Simulation summary

* hydroxylated (0001) slab of wurtzite ZnO (bridging OH: 5.6 nm⁻²), surface Zn atom (bonded to 4 O; 1.3 Å below the adsorbate-free surface's top heavy atom; one of 3 alike) beside intact adsorbed SiHCl3, surface coverage 0.92 nm⁻²: PBEsol ΔSCF on r2SCAN+rVV10 geometries (remark: its lab check passed, but had no case like this; the slab has an unscreened polarization field; the slab's own field lowers the top's lines by roughly 0.2 eV against the substrate's; at best metastable, as a reacted form is lower; a bond of the surface opens) Zn 2p3/2 binding energy shift relative to the substrate peak 0.54 eV